According to HSE06 hybrid DFT, the (Nb(Hf) + Si(Hf)) complex in monoclinic hafnium(IV) oxide (P2₁/c) (charge 0, spin 1/2, about C1 symmetry, nucleus: Nb with 7 O at 2.01 to 2.27 Å, part of the defect and with the most spin) (remark: transition-metal guests' couplings missed their lab check; the orbital term is left out, and may be large) has a dipolar ⁹³Nb hyperfine coupling T (A∥ = A_iso + 2T) of -105 MHz. At the DD-PBE0 on HSE06 geometries level, Nb(Al) in alpha-aluminum(III) oxide (charge 0, spin 1, about C3 symmetry, nucleus: Nb with 6 O at 2.04 to 2.13 Å, part of the defect and with the most spin) (remark: transition-metal guests' couplings missed their lab check; the orbital term is left out, and may be large) shows a dipolar ⁹³Nb hyperfine coupling T (A∥ = A_iso + 2T) of -39.1 MHz.